{"compound": "HfCu₂P₂", "space_group": "P-3m1", "system": "r2SCAN-relaxed structure", "method": "r²SCAN + Boltzmann transport with a constant relaxation time", "remark": "this method missed its lab check on Hall coefficients for a constant mean free path; the mean Hall coefficient's sign depends on the scattering that is assumed", "low-field ordinary Hall constant at 295 K for a field applied along the a direction (positive if hole-like) [×10⁻¹⁰ m³/C]": -3.91, "ordinary Hall coefficient R0 in the low-field limit (T = 295 K, H ∥ c, negative for electrons) [×10⁻¹⁰ m³/C]": 25.2, "295 K ordinary Hall coeff. (low field, avg. over directions, − for electrons, + for holes) [×10⁻¹⁰ m³/C]": 5.80}
{"compound": "niobium triselenide", "space_group": "P2₁/m", "system": "r²SCAN meta-GGA geometry, axes labelled c, a, b from longest to shortest", "method": "r²SCAN with spin–orbit coupling + Boltzmann transport with a constant relaxation time", "remark": "the same calculation in r2SCAN missed its lab check on Hall coefficients for a constant mean free path; without dispersion, so weakly bound layers or chains may lie too far apart; so anisotropic that a polycrystal's value can lie far from the mean; numerically unsure, as it hardly conducts in one direction", "295 K ordinary Hall coeff. (low field, avg. over directions, − for electrons, + for holes) [×10⁻¹⁰ m³/C]": -28.6}
{"compound": "YAuIn", "space_group": "P-62m", "system": "r2SCAN-relaxed structure", "method": "r²SCAN with spin–orbit coupling + Boltzmann transport with a constant relaxation time", "remark": "the same calculation in r2SCAN missed its lab check on Hall coefficients for a constant mean free path; so anisotropic that a polycrystal's value can lie far from the mean", "low-field ordinary Hall constant at 295 K for a field applied along the a direction (positive if hole-like) [×10⁻¹⁰ m³/C]": 1.69, "ordinary Hall coefficient R0 in the low-field limit (T = 295 K, H ∥ c, negative for electrons) [×10⁻¹⁰ m³/C]": 48.3, "295 K ordinary Hall coeff. (low field, avg. over directions, − for electrons, + for holes) [×10⁻¹⁰ m³/C]": 17.2}
{"compound": "rock-salt hafnium nitride", "space_group": "Fm-3m", "method": "RPBE + Boltzmann transport with electron-phonon scattering", "remark": "the same calculation in r2SCAN missed its lab check on Hall coefficients for a constant mean free path; the phonons aren't converged", "low-field Hall coefficient R0 at T = 295 K [×10⁻¹⁰ m³/C]": -1.37, "phonon-limited μH(295 K) [cm² V⁻¹ s⁻¹]": 9.8}
{"compound": "Cu2HgSnTe4", "space_group": "I-42m", "system": "r2SCAN structure", "method": "r²SCAN + Boltzmann transport with a constant mean free path", "remark": "this method missed its lab check; without dispersion, so weakly bound layers or chains may lie too far apart; its Fermi surface is small, so slight doping could change this greatly; it has a gap, or nearly one, in some functional, so may be no metal", "low-field ordinary Hall constant at 295 K for a field applied along the a direction (positive if hole-like) [×10⁻¹⁰ m³/C]": -343, "ordinary Hall coefficient R0 in the low-field limit (T = 295 K, H ∥ c, negative for electrons) [×10⁻¹⁰ m³/C]": -964, "295 K ordinary Hall coeff. (low field, avg. over directions, − for electrons, + for holes) [×10⁻¹⁰ m³/C]": -550}
{"compound": "LaRuGe₃", "space_group": "I4mm", "system": "r2SCAN-relaxed structure", "method": "PBEsol + Boltzmann transport with a constant relaxation time", "remark": "the same calculation in r2SCAN missed its lab check on Hall coefficients for a constant mean free path", "low-field ordinary Hall constant at 295 K for a field applied along the a direction (positive if hole-like) [×10⁻¹⁰ m³/C]": 2.09, "ordinary Hall coefficient R0 in the low-field limit (T = 295 K, H ∥ c, negative for electrons) [×10⁻¹⁰ m³/C]": 3.99, "295 K ordinary Hall coeff. (low field, avg. over directions, − for electrons, + for holes) [×10⁻¹⁰ m³/C]": 2.72}
{"compound": "LaNiSb", "space_group": "P63/mmc", "system": "r2SCAN structure", "method": "r²SCAN with spin–orbit coupling + Boltzmann transport with a constant relaxation time", "remark": "the same calculation in r2SCAN missed its lab check on Hall coefficients for a constant mean free path; the mean Hall coefficient's sign depends on the scattering that is assumed; so anisotropic that a polycrystal's value can lie far from the mean", "low-field ordinary Hall constant at 295 K for a field applied along the a direction (positive if hole-like) [×10⁻¹⁰ m³/C]": 8.95, "ordinary Hall coefficient R0 in the low-field limit (T = 295 K, H ∥ c, negative for electrons) [×10⁻¹⁰ m³/C]": 17.5, "295 K ordinary Hall coeff. (low field, avg. over directions, − for electrons, + for holes) [×10⁻¹⁰ m³/C]": 11.8}
{"compound": "LaIrAs", "space_group": "I4₁md", "system": "r2SCAN-relaxed structure", "method": "LAK + Boltzmann transport with a constant mean free path", "remark": "the same calculation in r2SCAN missed its lab check; a component's sign depends on the scattering that is assumed", "low-field ordinary Hall constant at 295 K for a field applied along the a direction (positive if hole-like) [×10⁻¹⁰ m³/C]": 3.54, "ordinary Hall coefficient R0 in the low-field limit (T = 295 K, H ∥ c, negative for electrons) [×10⁻¹⁰ m³/C]": 0.649, "295 K ordinary Hall coeff. (low field, avg. over directions, − for electrons, + for holes) [×10⁻¹⁰ m³/C]": 2.58}